{"compound": "amorphous indium gallium zinc oxide with an atomic ratio of In:Ga:Zn = 3:2:1", "system": "O atom (bonded to 1 In, 2 Ga and 1 Zn; 3.54 Å from the defect) at interstitial H (charge -1; as a hydroxyl; nearest metals Ga at 2.3 Å, Ga at 2.5 Å, In at 2.6 Å, In at 3.1 Å and In at 3.2 Å)", "method": "DFT (r2SCAN)", "remark": "such values missed their lab check; a learned potential made the glass; metals trap two of the electrons, and in HSE06 such forms are almost never as stable as charge +1; includes a lasting rearrangement of the glass", "¹⁷O quadrupole coupling constant (C_Q) [MHz]": 2.78, "electric field gradient asymmetry parameter": 0.06}
{"compound": "amorphous indium gallium zinc oxide with an atomic ratio of In:Ga:Zn = 2:1:2", "system": "O atom (bonded to 2 In, 1 Ga and 1 Zn at 1.98 to 2.27 Å), defect-free quenched configuration #7", "method": "DFT (r2SCAN)", "remark": "such values missed their lab check; a learned potential made the glass", "¹⁷O quadrupole coupling constant (C_Q) [MHz]": -2.19, "electric field gradient asymmetry parameter": 0.31}
{"compound": "amorphous In-Zn-O with In:Zn = 1:3", "system": "O atom (bonded to 2 In and 2 Zn; 3.81 Å from the defect) at an O vacancy with one H 2.1 Å away (charge -1; as H on metal; the missing O was bonded to 2 In and 2 Zn; the metals nearest to the vacant site are Zn at 1.7 Å, In at 2.0 Å, Zn at 2.3 Å, In at 2.6 Å and Zn at 2.6 Å)", "method": "DFT (r2SCAN)", "remark": "such values missed their lab check; a learned potential made the glass; it may ionize in a larger cell; metals trap two of the electrons, and in HSE06 such forms are almost never as stable as charge +1", "¹⁷O quadrupole coupling constant (C_Q) [MHz]": 2.07, "electric field gradient asymmetry parameter": 0.44}
{"compound": "amorphous In-Zn-O with In:Zn = 2:1", "system": "O atom (bonded to 3 In and 1 Zn; 2.80 Å from the defect) at an O vacancy (charge 0; the missing O was bonded to 3 In; nearest metals In at 1.7 Å, In at 2.1 Å, In at 3.4 Å, In at 3.6 Å and In at 3.8 Å)", "method": "HSE06 on r2SCAN geometries", "remark": "such values missed their lab check; a learned potential made the glass; it may ionize in a larger cell; the sign means little, as η is near 1", "¹⁷O quadrupole coupling constant (C_Q) [MHz]": -2.51}
{"compound": "amorphous In-Ga-O with In:Ga = 2:1", "system": "O atom (bonded to 2 In and 1 Ga; 2.52 Å from the defect) at interstitial H (charge +1; as a hydroxyl; nearest metals Ga at 2.6 Å, In at 2.7 Å, In at 2.8 Å, In at 2.8 Å and Ga at 3.1 Å)", "method": "DFT (r2SCAN)", "remark": "such values missed their lab check; a learned potential made the glass", "¹⁷O quadrupole coupling constant (C_Q) [MHz]": 5.13, "electric field gradient asymmetry parameter": 0.33}
{"compound": "amorphous In-Ga-O with In:Ga = 1:5", "system": "O atom (bonded to 3 Ga; 2.84 Å from the defect) (the higher in coupling of 2 such) at an O vacancy with two H 3.9 and 4.1 Å away (charge 0; as two H on metals; the missing O was bonded to 3 Ga; the metals nearest to the vacant site are Ga at 2.1 Å, Ga at 2.1 Å, Ga at 2.8 Å, Ga at 2.9 Å and Ga at 2.9 Å)", "method": "DFT (r2SCAN)", "remark": "such values missed their lab check; a learned potential made the glass; includes a lasting rearrangement of the glass", "¹⁷O quadrupole coupling constant (C_Q) [MHz]": 4.93, "electric field gradient asymmetry parameter": 0.42}
{"compound": "amorphous indium gallium zinc oxide with an atomic ratio of In:Ga:Zn = 1:2:1", "system": "O atom (bonded to 1 Ga and 3 Zn; 2.47 Å from the defect) at interstitial H (charge -1; as H on metal; nearest metals Zn at 1.7 Å, Ga at 1.9 Å, Zn at 2.4 Å, Ga at 2.5 Å and In at 3.4 Å)", "method": "DFT (r2SCAN)", "remark": "such values missed their lab check; a learned potential made the glass; usually not the lowest form at this charge; the sign means little, as η is near 1", "¹⁷O quadrupole coupling constant (C_Q) [MHz]": -1.86, "electric field gradient asymmetry parameter": 0.92}
{"compound": "amorphous Ga-Zn-O with Ga:Zn = 5:1", "system": "O atom (bonded to 3 Ga; 2.55 Å from the defect) at interstitial H (charge -1; as H on metal; nearest metals Ga at 1.7 Å, Ga at 1.8 Å, Ga at 2.8 Å, Ga at 3.0 Å and Ga at 3.6 Å)", "method": "HSE06 on r2SCAN geometries", "remark": "such values missed their lab check; a learned potential made the glass; usually not the lowest form at this charge; includes a lasting rearrangement of the glass", "¹⁷O quadrupole coupling constant (C_Q) [MHz]": 4.87}